monoclinic Ga₂O₃, Be–C defect pair (BeGa–CO), charge +3, at a 6-fold site of Ga and a 4-fold site of O, C1 but nearly Cs symmetry, local vibrational mode: the 2nd highest of 3 | RPBE at r2SCAN's lattice (remark: its lab check passed, but had no case like this) | harmonic wavenumber: 1228 cm-1
2×1 Si(001) surface (clean except at the reaction site), band of the bend of SiH bonded to Ge and two Si (the higher in wavenumber of 2 such; one mode per cell) at the reacting site before the step H* + Cl* → HCl(g) (at the two atoms of one dimer (Si-H and Ge-Cl)), 2.4 nm² per periodic cell | PBEsol | harmonic wavenumber: 589 cm-1